Computed values

hybrid DFT (HSE06) gives a (100)-oriented SrCaNb2O6 surface (space group I-42m) (11.2 Å film) a work function of 2.4 eV.

hybrid DFT (HSE06) gives NaBTiO4 (space group I-4) a theoretical widest band gap in the vicinity of the Fermi level of 5.958 eV and a theoretical energy gap between occupied and unoccupied states of 5.958 eV.

hybrid DFT (HSE06) gives a neutral Si vacancy (site 2 of 2) in Sn3Si2 (space group Imma) (30-atom cell, Sn-rich) (remark: doubtful: it includes the strain energy of another functional's geometry) a formation energy of 2.8 eV.

B3LYP predicts that Ga2Al3BN6 (space group R3) has a theoretical widest band gap in the vicinity of the Fermi level of 5.239 eV and a theoretical energy gap between occupied and unoccupied states of 5.239 eV.

SevenNet-0 (machine-learned potential) predicts that Mo3WRh8 (space group Cm) has a ΔH_f of -0.3 eV/atom.

DFT (LDA) predicts that MoIrSi (space group Pnma) has a near-Fermi-level density of states (DOS, window half-width ≈ 0.4 eV) of 0.710 states/eV per atom.

DFT (LDA) predicts that the (110) surface of MnPt2Al (space group P4/mmm) (12.1 Å film) (remark: not the ground state) has a work function of 4.8 eV.

hybrid DFT (HSE06) gives a (100)-oriented KFeAgF6 surface (space group C2) (5.9 Å film) a largest atomic spin magnetic moment of 4.102 Bohr magnetons.

WC predicts that a (10-10)-oriented Pt5Al surface (space group P-62m) (12.4 Å film) (remark: doubtful: it includes the strain energy of another functional's geometry) has a surface energy per unit area of 2.4 J m⁻².

optB88-vdW gives neutral Se_i in Y8P3Se4S (space group R-3m) (32-atom cell) a near-Fermi-level density of states (DOS, window half-width ≈ 0.4 eV) of 0.329 states/eV per atom.

DFT (PBEsol) gives neutral Li_i in tetragonal yttrium oxychloride (24-atom cell, from the pure elements) a formation energy of 2.4 eV.

DFT (LDA) predicts that a (100)-oriented Sr3AsBi surface (space group Pmmn) (9.6 Å film) has an ionisation energy of 4.1 eV.